Calculated properties

When interstitial P in B₄FeSc (space group #55) is calculated with r2SCAN (remark: with one B atom pushed out of its site, with the framework broken), the P binding energy (one added atom) is -5.14 eV.
We ran r2SCAN on interstitial P in Y5ZrN6 (space group C2/m) (remark: with one N atom pushed out of its site) and found that its P binding energy (one added atom) is -4.06 eV and its volume change on inserting one P atom is 24.9 Å³.
When interstitial P in Co14Ni (space group P42/mnm) is calculated with r2SCAN, the P binding energy (one added atom) is -0.61 eV, the volume change on inserting one P atom is 15.5 Å³ and the total magnetic moment of the cell with one extra P atom relative to the pristine cell is -0.65 μ_B.
When interstitial P in Dy₂FeN₃ (space group #71) is calculated with r2SCAN (remark: may include the filling of a band), the P binding energy (one added atom) is -4.18 eV.
When interstitial P in ordered In₀.₅Al₀.₅O (space group #166) is calculated with r2SCAN (remark: may include the filling of a band, for that concentration alone), the P binding energy (one added atom) is -4.51 eV.
We ran r2SCAN on interstitial P in PtSiTi (space group #62) and found that its P binding energy (one added atom) is -3.14 eV, its volume change on inserting one P atom is 18.6 Å³ and its total magnetic moment of the cell with one extra P atom relative to the pristine cell is 0.00 μ_B.
When interstitial P in As₃Sc₄Te (space group #65) is calculated with r2SCAN, the P binding energy (one added atom) is -2.39 eV, the volume change on inserting one P atom is 29.6 Å³ and the total magnetic moment of the cell with one extra P atom relative to the pristine cell is 0.00 μ_B.
We ran r2SCAN on interstitial P in Al₄C₅Ta₂ (space group #166) and found that its P binding energy (one added atom) is -2.68 eV, its volume change on inserting one P atom is 10.1 Å³ and its total magnetic moment of the cell with one extra P atom relative to the pristine cell is 0.00 μ_B.
We ran r2SCAN on interstitial P in NbGeSb (space group P4/nmm) and found that its P binding energy (one added atom) is -4.07 eV, its volume change on inserting one P atom is 31.6 Å³ and its total magnetic moment of the cell with one extra P atom relative to the pristine cell is 0.00 μ_B.
When interstitial P in ordered W₀.₅Mo₀.₅ (space group #227) is calculated with r2SCAN (remark: sensitive to the k-mesh), the P binding energy (one added atom) is -4.61 eV.
We ran r2SCAN on interstitial P in IrPt₂ (space group #164) and found that its P binding energy (one added atom) is -0.82 eV, its volume change on inserting one P atom is 19.5 Å³ and its total magnetic moment of the cell with one extra P atom relative to the pristine cell is 0.00 μ_B.
We ran r²SCAN+U on interstitial P in Ba₂Fe₆O₁₁ (space group #58) (remark: with the framework broken) and found that its P binding energy (one added atom) is -0.48 eV.
When interstitial P in Co₇NiSi₁₆ (space group #225) is calculated with r2SCAN (remark: with one Co atom pushed out of its site, with the framework broken), the P binding energy (one added atom) is -1.47 eV.
When interstitial P in InIr₂O₆ (space group #11) is calculated with r2SCAN (remark: may include the filling of a band), the P binding energy (one added atom) is 2.15 eV.
When interstitial P in Ge₂Sc₃ (space group #127) is calculated with r2SCAN (remark: in a cell of 20 atoms), the P binding energy (one added atom) is 1.88 eV and the volume change on inserting one P atom is 14.4 Å³.
When interstitial P in Hf₄N₄Ta (space group #87) is calculated with r2SCAN, the P binding energy (one added atom) is -0.56 eV, the volume change on inserting one P atom is 13.5 Å³ and the total magnetic moment of the cell with one extra P atom relative to the pristine cell is 0.00 μ_B.
We ran r2SCAN on interstitial P in Co₈Ni₃ (space group #12) and found that its P binding energy (one added atom) is -1.73 eV, its volume change on inserting one P atom is 16.8 Å³ and its total magnetic moment of the cell with one extra P atom relative to the pristine cell is -1.3 μ_B.